DFT-PBEsol gives Cu2GeSe3 (copper germanium selenide) in Fdd2, No. 43 (at 4 GPa) a density of electronic states g(E) within roughly 0.4 eV on either side of the Fermi level of 0.137 states/eV per atom.
DFT-r2SCAN predicts that C1 Ge3 Si2 in P3m1, No. 156 (at 2 GPa) has a density of electronic states g(E) within roughly 0.4 eV on either side of the Fermi level of 0.111 states/eV per atom.
DFT-PBEsol predicts that C5 Mo1 Si2 Ti2 in P3m1, No. 156 (P3m1 order with 25% unlike pairs) has a density of electronic states g(E) within roughly 0.4 eV on either side of the Fermi level of 0.312 states/eV per atom.
rev-vdW-DF2 gives C2 Ge1 Nb1 in P3m1, No. 156 a density of electronic states g(E) within roughly 0.4 eV on either side of the Fermi level of 0.331 states/eV per atom.
BEEF-vdW predicts that Cu1 F6 Ge1 in P-3, No. 147 (remark: doubtful: the average over energy may be far from the value at the Fermi level itself, and can even change the other way) has a density of electronic states g(E) within roughly 0.4 eV on either side of the Fermi level of 0.336 states/eV per atom.
DFT-r2SCAN gives C1 Mo1 W1 in Pca2_1, No. 29 (+0.8% uniaxial strain along [001]) a density of electronic states g(E) within roughly 0.4 eV on either side of the Fermi level of 0.502 states/eV per atom, an energy difference ΔE with respect to the unstrained lattice of 0.949 meV/atom and a uniaxial stress σ (positive in tension) of 3.134 GPa.
DFT-PBEsol predicts that Al2 Ba2 O9 Sn1 Sr1 in P-3m1, No. 164 (+1.5% biaxial strain in the (0001) plane) (remark: doubtful: the average over energy may be far from the value at the Fermi level itself, and can even change the other way) has a density of electronic states g(E) within roughly 0.4 eV on either side of the Fermi level of 0.691 states/eV per atom.
optB88-vdW gives Ga1 Mn6 Sn5 Zr1 in P-6m2, No. 187 a density of electronic states g(E) within roughly 0.4 eV on either side of the Fermi level of 0.726 states/eV per atom, a degree of spin polarisation around E_F of -17.89 % and a maximum spin magnetic moment on a single atom of 2.439 μB.
DFT (LDA) gives C1 Ge1 Si2 in Cm, No. 8 (+1.5% biaxial strain in the (001) plane) a density of electronic states g(E) within roughly 0.4 eV on either side of the Fermi level of 0.093 states/eV per atom.
DFT-HSE06 gives Hf5 Ta6 Ti3 in Pm, No. 6 (on the lattice of Hf5Ti3Mo6) a density of electronic states g(E) within roughly 0.4 eV on either side of the Fermi level of 0.877 states/eV per atom.
v2-sregTM gives Ni7 Pd2 Pt2 in C2/m, No. 12 a density of electronic states g(E) within roughly 0.4 eV on either side of the Fermi level of 1.224 states/eV per atom, a degree of spin polarisation around E_F of -63.68 % and a maximum spin magnetic moment on a single atom of 0.796 μB.
DFT (LDA) predicts that Nb1 Ni4 V1 in Pmmn, No. 59 has a density of electronic states g(E) within roughly 0.4 eV on either side of the Fermi level of 0.800 states/eV per atom.